Calculated properties

We ran r2SCAN+rVV10 on the band of the Hf-N stretch of N bonded to two C and Hf (mixed with the rock of CH3 bonded to N; 2 modes per cell) at the reacting site after the step Hf-O-H* + Hf(NMe2)4 → Hf-O-Hf(NMe2)3* + HNMe2 (earlier: HfCl4 binds at O-H and loses Cl as HCl, then H2O replaces the grafted group's Cl with OH, releasing HCl (three times)) on hydroxylated α-cristobalite SiO2(101) (single silanols, 4.9 OH/nm²) (1.6 nm² cell) (remark: such values missed their lab check in r2SCAN+rVV10; the product may have lower forms) and found that its harmonic band position averaged over modes with intensities as weights is 539 cm-1 and its harmonic wavenumber after deuteration (H → D) is 478 cm-1.